Relaxed structures from a DFT study of interstitial C near the interface of Al2O3 on 4H-SiC(0001)

They can include metastable forms and reference structures, such as a clean host or a free molecule. Learned potentials proposed many of the starting structures, and made any amorphous part.

A periodic cell (Al50C76H4O81Si75, charge -3, net moment 1 μB), relaxed in r2SCAN:
286
Lattice="11.0974 0 0 -0.4268 11.0892 0 0.2194 0.2714 24.2736" pbc="T T T"
C 0.015 0.062 0.114
C 8.133 0.797 0.138
C 10.296 3.086 0.206
C 7.287 3.755 0.229
C 4.251 4.435 0.183
C 6.455 6.654 0.247
C 0.403 8.198 0.194
C 5.555 9.626 0.194
C 5.147 1.517 0.322
C 3.402 7.513 0.276
C 8.616 8.894 0.307
C 2.558 10.475 0.261
C 2.183 2.334 0.37
C 1.275 5.231 0.395
C 9.43 5.972 0.437
Si 6.456 0.26 0.811
Si 0.419 1.81 0.8
Si 8.579 2.518 0.777
Si 5.582 3.274 0.847
Si 4.713 6.184 0.77
Si 6.85 8.396 0.821
Si 0.829 9.9 0.82
Si 8.974 10.678 0.814
Si 7.699 5.448 0.919
Si 1.671 7.016 0.856
Si 3.893 9.207 0.894
Si 3.46 1.07 0.972
Si 2.611 4.046 1.008
Si 10.68 4.732 1.048
Si 9.882 7.697 0.989
C 6.444 0.293 2.731
C 0.463 1.779 2.731
C 8.578 2.519 2.721
C 4.708 6.22 2.715
C 6.871 8.431 2.738
C 0.884 9.924 2.739
C 9.004 10.663 2.735
C 3.448 1.052 2.82
C 5.581 3.264 2.755
C 7.71 5.469 2.803
C 1.726 6.963 2.77
C 9.862 7.697 2.849
C 3.865 9.201 2.774
C 2.597 4.014 2.854
C 10.695 4.73 2.882
Si 1.729 0.548 3.392
Si 9.848 1.294 3.372
Si 6.871 2.026 3.364
Si 3.894 2.779 3.43
Si 0.884 3.492 3.436
Si 8.973 4.229 3.433
Si 5.995 4.991 3.385
Si 3.021 5.755 3.414
Si 8.139 7.201 3.412
Si 5.154 7.944 3.364
Si 2.158 8.692 3.393
Si 10.277 9.439 3.399
Si 7.297 10.16 3.368
Si 4.319 10.908 3.41
Si 0.038 6.47 3.457
C 1.74 0.554 5.292
C 9.853 1.302 5.284
C 6.867 2.032 5.275
C 3.884 2.775 5.316
C 0.893 3.501 5.323
C 8.991 4.246 5.32
C 6.002 4.998 5.29
C 3.024 5.74 5.31
C 0.044 6.469 5.335
C 8.14 7.212 5.304
C 5.155 7.949 5.278
C 2.168 8.687 5.294
C 10.282 9.439 5.296
C 7.294 10.166 5.277
C 4.309 10.904 5.3
Si 6.444 0.308 5.911
Si 3.454 1.042 5.922
Si 0.463 1.777 5.927
Si 8.565 2.521 5.922
Si 5.598 3.267 5.92
Si 2.603 4.007 5.931
Si 10.704 4.739 5.94
Si 7.716 5.485 5.925
Si 4.732 6.229 5.925
Si 1.748 6.965 5.941
Si 9.853 7.707 5.925
Si 6.862 8.443 5.914
Si 3.877 9.179 5.921
Si 0.894 9.916 5.924
Si 8.998 10.665 5.912
C 6.442 0.294 7.801
C 3.457 1.042 7.808
C 0.477 1.769 7.815
C 8.567 2.516 7.816
C 5.605 3.266 7.808
C 2.611 3.998 7.822
C 10.715 4.73 7.825
C 7.727 5.484 7.808
C 4.741 6.221 7.816
C 1.755 6.947 7.83
C 9.86 7.705 7.804
C 6.867 8.434 7.806
C 3.883 9.172 7.821
C 0.904 9.901 7.812
C 9.004 10.658 7.801
Si 8.139 0.786 8.438
Si 5.17 1.538 8.419
Si 2.188 2.271 8.448
Si 10.282 2.995 8.432
Si 4.325 4.491 8.443
Si 9.435 5.983 8.434
Si 0.469 8.175 8.447
Si 8.575 8.931 8.438
Si 2.604 10.411 8.447
Si 10.722 11.126 8.436
Si 7.304 3.775 8.454
Si 1.327 5.218 8.46
Si 6.453 6.706 8.455
Si 3.462 7.446 8.456
Si 5.594 9.66 8.457
C 8.125 0.778 10.337
C 5.177 1.545 10.295
C 10.273 2.975 10.31
C 4.329 4.48 10.343
C 9.459 5.991 10.309
C 6.465 6.701 10.34
C 0.486 8.152 10.342
C 8.577 8.933 10.317
C 10.733 11.107 10.325
C 2.2 2.271 10.362
C 7.321 3.789 10.373
C 1.331 5.196 10.368
C 3.456 7.435 10.356
C 5.591 9.651 10.362
C 2.612 10.413 10.359
Si 0.475 1.754 10.906
Si 8.559 2.5 10.903
Si 5.622 3.258 10.936
Si 10.69 4.713 10.936
Si 9.002 10.65 10.921
Si 6.411 0.292 10.973
Si 3.492 1.055 10.962
Si 2.626 3.993 10.959
Si 7.785 5.537 11.03
Si 4.766 6.213 10.951
Si 1.753 6.91 10.976
Si 9.861 7.712 10.956
Si 6.879 8.419 10.999
Si 3.886 9.157 10.956
Si 0.912 9.866 10.96
H 0.496 1.72 12.382
H 4.737 6.189 12.442
O 10.583 4.626 12.515
O 6.2 0.356 12.603
O 3.641 1.139 12.638
O 8.452 2.457 12.565
O 5.609 3.176 12.608
O 2.779 4.002 12.641
O 1.836 6.856 12.64
O 9.765 7.877 12.607
O 6.927 8.294 12.597
O 3.795 9.24 12.604
O 0.905 9.647 12.603
O 9.085 10.734 12.55
O 7.993 5.709 12.651
Al 4.288 10.807 13.485
Al 4.004 2.868 13.587
Al 8.128 7.422 13.558
Al 9.373 4.074 13.668
Al 2.028 8.456 13.706
Al 10.232 9.381 13.722
Al 9.611 1.008 13.781
Al 6.929 2.344 13.765
Al 2.556 5.399 13.956
O 10.347 2.595 14.171
O 10.557 11.09 14.39
O 7.994 1.007 14.601
O 5.154 1.915 14.644
O 7.756 3.761 14.594
O 8.743 8.889 14.614
O 2.76 10.148 14.572
O 3.944 4.37 14.739
O 2.945 7.061 14.715
O 0.503 8.66 14.787
O 2.066 1.73 14.871
Al 1.173 11.089 14.873
O 1.259 4.554 14.975
O 9.78 5.253 14.981
Al 0.705 2.811 15.13
O 5.238 10.403 15.074
O 7.603 6.813 15.2
Al 7.96 5.151 15.73
Al 6.741 11.14 15.792
Al 0.109 5.512 15.995
Al 3.934 9.585 16.045
Al 8.165 8.352 16.224
Al 4.805 1.397 16.285
Al 4.491 4.436 16.417
Al 2.932 7.162 16.483
O 1.086 6.836 16.64
O 0.698 10.638 16.565
O 10.952 2.366 16.703
O 6.272 4.432 16.732
Al 0.427 8.548 16.662
O 4.63 8.002 16.824
O 2.414 8.87 16.792
O 6.472 1.391 16.891
O 7.392 9.942 16.868
O 3.604 11.083 16.981
O 9.738 8.185 17.117
O 4.175 2.818 17.171
O 9.007 5.16 17.249
O 3.317 5.542 17.271
Al 0.372 0.901 17.595
O 0.371 4.696 17.618
Al 6.757 2.995 17.736
O 7.331 7.422 17.69
Al 10.016 3.619 17.801
Al 2.04 10.452 17.802
O 2.041 1.151 18.198
O 8.41 2.885 18.207
Al 5.732 7.881 18.233
Al 8.79 6.593 18.296
Al 1.883 5.22 18.384
O 9.203 0.408 18.54
Al 3.32 2.222 18.617
O 0.716 8.868 18.55
Al 7.311 10.447 18.743
O 5.646 9.592 18.875
C 10.214 11.026 18.997
O 2.349 3.614 19.185
Al 10.047 9.056 19.159
O 2.767 10.014 19.322
O 10.506 2.821 19.351
O 6.062 3.549 19.382
O 4.544 1.254 19.507
O 5.426 6.526 19.518
O 9.932 7.216 19.475
Al 8.936 1.773 19.576
O 7.134 0.975 19.732
O 8.197 5.54 19.689
O 1.754 6.434 19.697
O 8.18 9.218 19.675
Al 4.383 10.546 19.66
Al 1.889 8.384 19.797
Al 6.539 5.182 19.921
Al 0.972 2.889 20.111
Al 5.874 2.105 20.493
O 3.479 8.152 20.573
Al 9.455 6.254 20.918
O 1.555 1.442 20.98
Al 4.481 6.896 21.051
O 10.189 9.444 21.119
Al 10.595 11.305 21.101
O 0.715 4.217 21.214
O 9.504 1.277 21.269
Al 1.519 5.842 21.445
O 4.524 10.354 21.44
O 1.414 9 21.472
Al 8.464 9.1 21.457
O 4.404 2.597 21.625
O 3.448 5.505 21.617
O 8.274 7.31 21.72
O 6.462 5.177 21.771
O 11.029 6.791 21.793
O 7.143 2.405 21.871
O 5.748 7.898 21.891
O 9.246 4.668 22.005
Al 3.042 9.345 22.005
O 7.272 10.356 22.004
Al 2.952 1.46 22.085
Al 8.195 0.966 22.411
Al 7.651 3.985 22.541
Al -0.031 8.557 22.495
Al 5.748 9.618 22.5
Al 3.912 4.081 22.623
Al 6.881 6.78 22.6
Al 10.847 4.229 22.726
O -0.139 11.257 22.941
O 2.735 10.977 23.01
O 3.52 8.07 23.125
O 2.596 2.816 23.179
O 1.271 5.232 23.244
O 9.256 9.021 23.194
H 5.347 1.782 23.502
H 9.698 6.298 23.622

A periodic cell (Al50C76H4O81Si75, charge -2), relaxed in r2SCAN:
286
Lattice="11.0974 0 0 -0.4268 11.0892 0 0.2194 0.2714 24.2736" pbc="T T T"
C 0.076 0.019 0.127
C 8.196 0.789 0.101
C 10.361 3.087 0.165
C 7.35 3.76 0.196
C 4.34 4.476 0.213
C 6.507 6.681 0.205
C 0.477 8.24 0.162
C 5.613 9.65 0.248
C 5.212 1.538 0.348
C 1.324 5.26 0.347
C 8.664 8.9 0.271
C 2.281 2.375 0.4
C 9.493 5.994 0.404
C 3.486 7.561 0.366
C 2.627 10.521 0.357
Si 0.499 1.812 0.731
Si 8.639 2.519 0.744
Si 6.519 0.275 0.815
Si 4.785 6.214 0.782
Si 1.726 7.042 0.827
Si 6.901 8.418 0.819
Si 9.027 10.679 0.803
Si 5.652 3.293 0.853
Si 7.762 5.467 0.871
Si 0.904 9.915 0.869
Si 3.532 1.107 1.03
Si 2.678 4.092 0.996
Si 10.736 4.744 1.004
Si 9.945 7.714 0.951
Si 3.951 9.251 0.962
C 6.494 0.314 2.744
C 0.513 1.782 2.693
C 8.625 2.527 2.7
C 4.76 6.245 2.724
C 6.917 8.441 2.739
C 9.042 10.665 2.727
C 5.632 3.284 2.763
C 2.641 4.048 2.848
C 10.74 4.743 2.849
C 7.755 5.483 2.772
C 1.776 6.984 2.756
C 9.909 7.712 2.822
C 3.915 9.237 2.834
C 0.931 9.935 2.77
C 3.503 1.079 2.865
Si 9.894 1.301 3.348
Si 1.773 0.566 3.398
Si 6.92 2.04 3.361
Si 3.935 2.812 3.439
Si 0.927 3.503 3.409
Si 9.019 4.24 3.401
Si 6.042 5.012 3.386
Si 3.064 5.777 3.41
Si 0.085 6.482 3.433
Si 8.184 7.211 3.394
Si 5.201 7.965 3.381
Si 2.206 8.707 3.409
Si 10.317 9.446 3.398
Si 7.337 10.17 3.37
Si 4.371 10.933 3.441
C 1.769 0.564 5.295
C 9.884 1.306 5.268
C 6.897 2.041 5.276
C 3.915 2.793 5.323
C 0.922 3.506 5.303
C 9.019 4.25 5.299
C 6.034 5.007 5.289
C 3.055 5.754 5.308
C 0.072 6.474 5.319
C 8.173 7.214 5.293
C 5.188 7.956 5.289
C 2.196 8.695 5.308
C 10.309 9.443 5.294
C 7.324 10.17 5.278
C 4.342 10.921 5.324
Si 6.476 0.315 5.917
Si 3.478 1.06 5.925
Si 0.488 1.787 5.919
Si 8.595 2.527 5.912
Si 5.626 3.281 5.919
Si 2.626 4.021 5.926
Si 10.732 4.743 5.922
Si 7.742 5.491 5.915
Si 4.76 6.238 5.927
Si 1.773 6.972 5.94
Si 9.879 7.713 5.914
Si 6.892 8.448 5.915
Si 3.908 9.188 5.928
Si 0.916 9.926 5.922
Si 9.025 10.671 5.906
C 6.454 0.307 7.803
C 3.465 1.053 7.808
C 0.483 1.783 7.807
C 8.578 2.525 7.806
C 5.614 3.277 7.808
C 2.616 4.012 7.817
C 10.723 4.74 7.81
C 7.74 5.491 7.801
C 4.75 6.231 7.817
C 1.764 6.958 7.826
C 9.869 7.712 7.793
C 6.877 8.445 7.805
C 3.894 9.184 7.824
C 0.911 9.914 7.808
C 9.014 10.669 7.796
Si 8.147 0.796 8.439
Si 5.178 1.548 8.425
Si 2.19 2.285 8.441
Si 10.287 3.006 8.428
Si 4.327 4.503 8.444
Si 9.444 5.99 8.435
Si 0.475 8.185 8.442
Si 8.583 8.94 8.432
Si 10.726 11.141 8.433
Si 7.314 3.781 8.455
Si 1.329 5.231 8.457
Si 6.462 6.717 8.451
Si 3.467 7.458 8.462
Si 5.602 9.673 8.462
Si 2.609 10.419 8.453
C 8.114 0.783 10.336
C 5.162 1.555 10.296
C 2.186 2.288 10.346
C 10.263 2.985 10.306
C 4.317 4.494 10.342
C 9.447 5.997 10.306
C 6.457 6.71 10.331
C 0.471 8.167 10.326
C 8.569 8.942 10.309
C 10.72 11.122 10.319
C 7.308 3.793 10.373
C 1.314 5.21 10.365
C 3.448 7.452 10.361
C 5.583 9.666 10.368
C 2.596 10.425 10.355
Si 3.466 1.066 10.95
Si 0.466 1.767 10.908
Si 8.548 2.502 10.901
Si 5.602 3.266 10.938
Si 10.671 4.72 10.945
Si 9.849 7.718 10.95
Si 8.993 10.655 10.913
Si 6.394 0.306 10.985
Si 2.608 4.009 10.951
Si 7.77 5.542 11.023
Si 4.757 6.228 10.954
Si 1.735 6.931 10.968
Si 6.87 8.427 10.995
Si 3.873 9.178 10.97
Si 0.891 9.877 10.957
H 0.497 1.731 12.383
H 4.741 6.199 12.442
O 10.528 4.61 12.522
O 9.065 10.716 12.55
O 6.161 0.403 12.62
O 3.575 1.153 12.624
O 8.418 2.427 12.558
O 5.563 3.166 12.609
O 2.737 4.003 12.628
O 7.951 5.701 12.646
O 1.772 6.889 12.621
O 9.731 7.868 12.595
O 6.906 8.291 12.591
O 3.774 9.289 12.609
O 0.844 9.657 12.59
Al 4.2 10.852 13.508
Al 3.961 2.857 13.568
Al 8.081 7.384 13.558
Al 6.854 2.271 13.731
Al 9.315 4.016 13.665
Al 1.924 8.446 13.709
Al 10.134 9.389 13.696
Al 9.53 0.983 13.806
Al 2.466 5.329 13.994
O 10.289 2.552 14.169
O 10.428 11.058 14.477
O 7.903 0.958 14.6
O 5.026 1.829 14.633
O 7.664 3.703 14.562
O 8.692 8.819 14.613
O 2.636 10.102 14.593
O 2.801 6.994 14.737
O 3.846 4.291 14.752
O 0.405 8.719 14.77
O 1.96 1.626 14.981
O 1.169 4.465 14.982
O 9.677 5.185 14.997
Al 1.035 11.006 15.002
O 5.072 10.394 15.109
Al 0.608 2.716 15.204
O 7.539 6.768 15.206
Al 7.859 5.082 15.695
Al 6.603 11.102 15.77
Al 0.015 5.416 15.99
Al 3.748 9.53 16.06
Al 8.094 8.315 16.225
Al 4.632 1.266 16.276
Al 4.331 4.298 16.447
Al 2.744 7.075 16.511
O 0.859 6.818 16.579
Al 0.298 8.539 16.596
O 10.786 2.281 16.723
O 6.112 4.328 16.72
O 0.524 10.618 16.726
O 4.451 7.957 16.823
O 2.198 8.791 16.764
O 7.249 9.862 16.793
O 6.306 1.285 16.885
O 3.408 10.988 17.059
O 3.996 2.664 17.201
O 3.147 5.427 17.24
O 9.656 8.46 17.173
O 8.827 5.055 17.253
Al 10.888 0.701 17.596
O 0.26 4.603 17.593
Al 6.657 2.897 17.683
O 7.23 7.35 17.685
Al 9.876 3.558 17.823
O 8.311 2.695 18.043
Al 1.875 10.199 17.984
Al 5.611 7.842 18.174
O 9.28 0.293 18.253
Al 1.791 4.991 18.408
Al 8.482 6.327 18.39
Al 7.297 10.419 18.606
Al 3.283 2.017 18.731
O 0.548 8.908 18.673
O 5.646 9.523 18.85
O 2.192 0.65 18.895
Al 9.871 8.791 19.07
O 2.24 3.394 19.152
O 2.949 9.349 19.21
C 0.678 0.829 19.266
O 5.97 3.427 19.352
O 9.783 7.008 19.352
O 4.619 1.076 19.545
Al 8.941 1.625 19.482
O 10.159 3.012 19.513
O 5.223 6.496 19.487
O 1.734 6.344 19.56
O 8.151 9.195 19.559
Al 4.316 10.364 19.624
O 7.234 0.863 19.673
O 7.961 5.415 19.777
Al 1.67 8.25 19.929
Al 6.301 5.072 19.953
Al 0.765 2.673 20.097
Al 5.952 1.975 20.464
Al 9.475 6.254 20.949
O 10.082 9.465 20.929
Al 4.289 6.842 21.012
O 0.719 4.249 21.125
Al -0.161 11.269 21.128
O 9.592 0.987 21.156
O 2.788 7.695 21.264
Al 1.592 5.884 21.392
Al 8.381 9.119 21.382
O 1.286 9.543 21.377
O 4.359 10.104 21.386
O 1.526 1.623 21.484
O 3.527 5.322 21.547
O 0.013 7.006 21.621
O 8.197 7.307 21.63
O 4.557 2.515 21.652
O 7.284 2.336 21.796
O 6.374 5.054 21.817
O 5.594 7.757 21.833
O 9.292 4.731 22.029
O 7.116 10.261 21.985
Al 2.85 9.407 22.148
Al 3.076 1.537 22.206
Al 8.27 0.839 22.332
Al 7.71 3.94 22.487
Al 6.819 6.725 22.53
Al -0.101 8.831 22.471
Al 4.146 4.069 22.626
Al 5.562 9.473 22.572
Al 10.93 4.205 22.655
O -0.181 10.924 22.999
O 9.204 8.977 23.131
O 2.818 11.05 23.13
O 1.256 5.316 23.194
O 2.829 2.924 23.265
O 3.798 8.529 23.344
H 5.4 1.789 23.529
H 9.766 6.324 23.591

A periodic cell (Al50C76H4O81Si75, charge -2), relaxed in r2SCAN:
286
Lattice="11.0974 0 0 -0.4268 11.0892 0 0.2194 0.2714 24.2736" pbc="T T T"
C 0.017 0.036 0.105
C 8.126 0.795 0.162
C 10.295 3.084 0.214
C 7.283 3.748 0.209
C 4.249 4.44 0.175
C 6.437 6.647 0.248
C 0.395 8.207 0.199
C 5.545 9.626 0.193
C 5.141 1.517 0.315
C 3.384 7.525 0.271
C 8.612 8.892 0.3
C 2.553 10.486 0.259
C 2.188 2.342 0.359
C 1.263 5.244 0.408
C 9.427 5.972 0.43
Si 6.446 0.261 0.813
Si 0.423 1.803 0.77
Si 8.575 2.52 0.783
Si 5.576 3.271 0.829
Si 4.694 6.19 0.762
Si 6.84 8.392 0.812
Si 0.832 9.896 0.829
Si 8.972 10.673 0.811
Si 7.698 5.446 0.899
Si 1.658 7.025 0.861
Si 3.88 9.213 0.89
Si 3.456 1.074 0.968
Si 2.606 4.055 0.998
Si 10.673 4.735 1.05
Si 9.88 7.692 0.98
C 6.434 0.291 2.733
C 0.459 1.771 2.714
C 8.571 2.519 2.724
C 5.574 3.265 2.746
C 4.697 6.221 2.71
C 6.865 8.43 2.73
C 0.882 9.923 2.746
C 9.001 10.658 2.732
C 3.444 1.052 2.818
C 2.591 4.014 2.847
C 7.702 5.465 2.791
C 1.72 6.965 2.777
C 9.854 7.694 2.844
C 3.856 9.202 2.774
C 10.686 4.73 2.884
Si 1.724 0.547 3.389
Si 9.844 1.291 3.365
Si 6.864 2.024 3.357
Si 3.885 2.781 3.426
Si 0.879 3.487 3.426
Si 8.967 4.227 3.428
Si 5.986 4.992 3.38
Si 3.011 5.752 3.41
Si 8.131 7.197 3.403
Si 5.147 7.943 3.359
Si 2.152 8.689 3.396
Si 10.274 9.433 3.397
Si 7.291 10.157 3.364
Si 4.312 10.904 3.408
Si 0.033 6.469 3.455
C 1.735 0.547 5.29
C 9.85 1.293 5.278
C 6.859 2.025 5.27
C 3.88 2.769 5.312
C 0.887 3.491 5.315
C 8.982 4.238 5.316
C 5.994 4.991 5.284
C 3.018 5.733 5.307
C 0.035 6.461 5.334
C 8.134 7.202 5.298
C 5.149 7.942 5.272
C 2.162 8.682 5.298
C 10.277 9.431 5.294
C 7.29 10.157 5.271
C 4.302 10.899 5.298
Si 6.439 0.298 5.905
Si 3.445 1.04 5.918
Si 0.458 1.771 5.925
Si 8.56 2.513 5.917
Si 5.59 3.264 5.914
Si 2.596 4.001 5.928
Si 10.7 4.729 5.934
Si 7.705 5.478 5.92
Si 4.725 6.222 5.921
Si 1.741 6.957 5.94
Si 9.845 7.702 5.92
Si 6.856 8.436 5.911
Si 3.873 9.172 5.919
Si 0.886 9.912 5.922
Si 8.994 10.657 5.907
C 6.432 0.294 7.792
C 3.447 1.039 7.804
C 0.467 1.768 7.812
C 8.558 2.513 7.807
C 5.596 3.265 7.802
C 2.6 3.997 7.817
C 10.706 4.728 7.817
C 7.719 5.481 7.802
C 4.731 6.22 7.812
C 1.746 6.946 7.825
C 9.851 7.703 7.798
C 6.857 8.434 7.8
C 3.873 9.171 7.816
C 0.894 9.9 7.809
C 8.995 10.656 7.796
Si 8.129 0.784 8.435
Si 5.162 1.536 8.421
Si 2.178 2.271 8.446
Si 10.27 2.994 8.43
Si 4.313 4.491 8.441
Si 9.427 5.98 8.436
Si 6.444 6.707 8.45
Si 0.461 8.172 8.449
Si 8.565 8.929 8.435
Si 10.711 11.126 8.437
Si 7.298 3.77 8.454
Si 1.317 5.219 8.459
Si 3.451 7.447 8.458
Si 5.583 9.661 8.454
Si 2.594 10.408 8.453
C 8.113 0.777 10.327
C 5.164 1.548 10.289
C 10.261 2.977 10.306
C 4.317 4.484 10.336
C 9.447 5.992 10.303
C 6.453 6.702 10.33
C 0.473 8.153 10.339
C 8.566 8.934 10.311
C 10.721 11.108 10.323
C 2.188 2.276 10.356
C 7.309 3.787 10.368
C 1.319 5.2 10.365
C 3.445 7.441 10.356
C 5.579 9.656 10.356
C 2.596 10.416 10.357
Si 0.464 1.756 10.905
Si 8.548 2.496 10.902
Si 5.608 3.26 10.936
Si 10.677 4.716 10.936
Si 4.755 6.217 10.947
Si 8.989 10.65 10.921
Si 6.4 0.297 10.972
Si 3.479 1.058 10.96
Si 2.615 3.998 10.959
Si 7.772 5.536 11.022
Si 1.742 6.915 10.98
Si 9.848 7.713 10.957
Si 6.866 8.421 10.991
Si 3.874 9.166 10.962
Si 0.897 9.865 10.966
H 0.489 1.722 12.379
H 4.732 6.19 12.438
O 10.563 4.634 12.515
O 9.068 10.731 12.548
O 6.189 0.373 12.6
O 3.626 1.145 12.63
O 8.442 2.43 12.557
O 5.593 3.179 12.602
O 2.77 4.015 12.635
O 7.976 5.708 12.639
O 1.826 6.865 12.642
O 9.749 7.875 12.604
O 6.908 8.292 12.585
O 3.782 9.267 12.604
O 0.88 9.634 12.605
Al 8.103 7.41 13.545
Al 4.266 10.828 13.488
Al 3.981 2.879 13.593
Al 9.368 4.083 13.683
Al 1.99 8.482 13.728
Al 10.199 9.385 13.735
Al 9.59 1.018 13.779
Al 6.911 2.323 13.754
Al 2.565 5.439 13.948
O 10.341 2.603 14.163
O 10.532 11.096 14.388
O 7.976 0.989 14.602
O 5.133 1.917 14.633
O 7.748 3.747 14.572
O 8.71 8.87 14.609
O 2.708 10.16 14.582
O 3.943 4.396 14.733
O 2.926 7.11 14.717
O 2.061 1.76 14.836
O 0.462 8.684 14.825
O 1.257 4.607 14.943
Al 1.132 11.126 14.905
O 9.764 5.261 15.006
Al 0.716 2.864 15.091
O 5.198 10.401 15.063
O 7.554 6.78 15.167
Al 7.916 5.126 15.724
Al 6.711 11.11 15.783
Al 0.117 5.555 15.977
Al 3.886 9.61 16.047
Al 8.122 8.284 16.197
Al 4.799 1.431 16.287
Al 4.495 4.45 16.415
Al 2.92 7.199 16.489
O 0.632 10.744 16.622
O 11.025 2.475 16.68
O 6.287 4.4 16.712
O 1.107 6.861 16.654
Al 0.366 8.525 16.7
O 4.583 8.029 16.82
O 2.352 8.918 16.841
O 7.331 9.882 16.847
O 6.466 1.383 16.866
O 3.572 11.121 16.962
O 9.691 7.958 17.054
O 4.162 2.844 17.165
O 8.905 5.06 17.269
O 3.324 5.571 17.261
Al 0.39 1.05 17.624
O 0.35 4.778 17.607
Al 6.886 2.962 17.679
O 7.28 7.361 17.66
Al 10.04 3.649 17.791
Al 2.016 10.545 17.785
O 8.544 2.672 18.095
O 2.07 1.232 18.241
Al 5.702 7.861 18.219
Al 8.754 6.531 18.267
Al 1.874 5.276 18.37
O 9.259 10.392 18.41
Al 3.38 2.273 18.65
O 0.535 8.942 18.579
Al 7.394 10.27 18.745
O 5.615 9.565 18.852
C 10.476 0.426 19.093
O 2.392 3.68 19.195
Al 9.893 8.918 19.206
O 6.179 3.479 19.338
O 2.705 10.04 19.298
O 10.534 3.053 19.422
O 4.657 1.219 19.46
O 5.377 6.497 19.51
O 9.906 7.133 19.469
O 7.431 0.851 19.638
Al 9.168 1.734 19.58
Al 4.349 10.49 19.632
O 8.156 5.526 19.709
O 1.728 6.498 19.685
Al 1.804 8.448 19.777
O 7.96 8.949 19.803
Al 6.506 5.152 19.908
Al 1.015 2.985 20.134
Al 5.999 2.027 20.421
O 3.415 8.195 20.576
Al 9.432 6.227 20.941
O 1.541 1.511 21.016
Al 4.435 6.931 21.016
O 10.082 9.515 21.016
Al 11.021 0.289 21.111
O 0.759 4.282 21.255
O 1.359 9.11 21.448
O 4.507 10.364 21.421
O 9.6 1.441 21.459
Al 1.494 5.919 21.46
Al 8.397 9.047 21.511
O 4.407 2.609 21.566
O 3.429 5.549 21.628
O 7.137 2.347 21.847
O 6.425 5.125 21.768
O 11.016 6.878 21.789
O 8.275 7.246 21.819
O 5.719 7.888 21.892
O 9.251 4.647 22.009
Al 3.001 9.379 22.001
O 7.262 10.373 22.034
Al 2.979 1.494 22.073
Al 8.231 0.965 22.435
Al 7.65 3.95 22.507
Al -0.064 8.686 22.49
Al 5.723 9.624 22.487
Al 3.937 4.102 22.584
Al 6.827 6.736 22.597
Al 10.851 4.215 22.726
O -0.103 11.066 22.942
O 2.744 11.008 23.016
O 3.482 8.109 23.126
O 2.623 2.841 23.177
O 9.245 9.041 23.18
O 1.232 5.276 23.267
H 5.339 1.778 23.494
H 9.707 6.306 23.616
